Calculated properties

The (0001) face of Pt7Ag2 (space group P-31m) (20.7 Å film) was studied in r²SCAN+SOC (remark: doubtful: it includes the strain energy of another functional's geometry), where its surface energy σ equals 1.4 J/m².

Within PET-OMat-S (machine-learned potential), the (0 1 0) face of Pd4Ni2Ge2Si (space group Amm2) (5.4 Å film) is found to have a surface energy σ of 1.4 J/m².

The (11-20) face of FeCo3Pd2 (space group P3m1) (7.8 Å film) was studied in hybrid DFT (HSE06) (remark: doubtful: it includes the strain energy of another functional's geometry), where its surface energy σ equals 1.6 J/m².

Within PET-OMAD-S (machine-learned potential), the (1 0 0) face of Sc5PSe4 (space group I4/m) (4.3 Å film) is found to have a surface energy σ of 1.0 J/m².

Within DFT (r2SCAN), the (1 1 0) face of TiCoNiGa (space group F-43m) (4.1 Å film) (remark: doubtful: it includes the strain energy of another functional's geometry) is found to have a surface energy σ of 2.1 J/m².

Within r²SCAN+SOC, the (1 1 0) face of Sr2AuBi (space group Fm-3m) (8.3 Å film) (remark: doubtful: it includes the strain energy of another functional's geometry) is found to have a surface energy σ of 0.5 J/m².

Within PET-OMat-S (machine-learned potential), the (0001) face of Co (cobalt) (space group P6/mmm) (10.4 Å film) is found to have a surface energy σ of 2.3 J/m². Experiment gives Co (phase not stated) a mean surface energy of 2.282 J/m² (high temperature, printed temperature unit doubtful).

The (100) surface of Hf3NiGe2 (space group Pnma) (5.3 Å film) was studied in DFT-PBEsol, where its surface energy σ equals 2.0 J/m².

The (1 1 0) face of Fe6Co (space group I4/mmm) (9.9 Å film) was studied in MACE-MPA-0 (machine-learned potential), where its surface energy σ equals 2.4 J/m².

The (11-20) face of Cr2C (dichromium carbide) (space group R-3m) (6.9 Å film) was studied in DFT-PBEsol, where its surface energy σ equals 3.7 J/m².

Within SevenNet-l3i5 (machine-learned potential), the (001) surface of CaNiSi2 (space group Cmcm) (7.8 Å film) is found to have a surface energy σ of 1.0 J/m².

Within revTPSS, the (0 1 0) face of orthorhombic KCNS (6.6 Å film) (remark: doubtful: it includes the strain energy of another functional's geometry) is found to have a surface energy σ of 0.1 J/m².

Within CHGNet 0.3.0 (machine-learned potential), the (0 1 0) face of Nb2TiVO8 (space group Cmmm) (10.0 Å film) is found to have a surface energy σ of 0.4 J/m².

Within N12-SX, the (110) surface of CsHSe (space group P21/m) (10.8 Å film) (remark: doubtful: it includes the strain energy of another functional's geometry) is found to have a surface energy σ of 0.1 J/m².

The (1 0 0) face of In3PAs2 (space group Imm2) (6.4 Å film) was studied in DFT (r2SCAN), where its surface energy σ equals 0.7 J/m².

Within hybrid DFT (HSE06), the (10-10) face of Nb (niobium metal) (space group P63/mmc) (4.7 Å film) (remark: doubtful: it includes the strain energy of another functional's geometry) is found to have a surface energy σ of 2.3 J/m². Experiment gives Nb (Im-3m) a mean surface energy of 2.1 J/m² (high temperature, printed temperature unit doubtful).